Simulation summary

CsCl-type CaHg; r2SCAN, from the optical spectrum; free-carrier plasma frequency ωp 6.69 eV
YNi2 in Fd-3m; r2SCAN, from the optical spectrum; free-carrier plasma frequency ωp 3.02 eV
BaAuGe in P63/mmc; r2SCAN, from the optical spectrum; free-carrier plasma frequency ωp 4.28 eV
BiSbTe in P4/nmm; r2SCAN+rVV10, from the optical spectrum; free-carrier plasma frequency ωp 3.17 eV